Calculated properties

The (110) surface of zinc blende aluminum nitride (slab thickness = 9.3 Å) was studied in PBE0@PBE, where its theoretical energy gap equals 4.57 eV. Measurements on bulk AlN (zincblende, F-43m) find a band gap of 5.34 eV.

The (100) surface of Au2Y3 in No. 127 (slab thickness = 4.0 Å) was studied in PBEsol, where its theoretical energy gap equals 0.00 eV.

An atomically thin sheet of Al8SSe3Te4 was studied in r²SCAN, where its theoretical energy gap equals 1.87 eV.

An atomically thin sheet of Bi4Sb2Te9 was studied in BLYP, where its theoretical energy gap equals 0.86 eV.

A slab cut parallel to the (001) plane of chromium monoboride (CrB) (roughly 7 Å in thickness, outermost Cr sites occupied by V) was studied in LDA, where its theoretical energy gap equals 0.00 eV.

Within LDA, Au4Ti in No. 87 is found to have a theoretical energy gap of 0.00 eV.

Within r²SCAN, MoNi4V in No. 12 is found to have a theoretical energy gap of 0.00 eV.

AlSb in F-43m was studied in GW (G0W0 from PBE), where its theoretical energy gap equals 1.68 eV. In the lab, AlSb (F-43m) shows a band gap of 1.6 eV (300 K).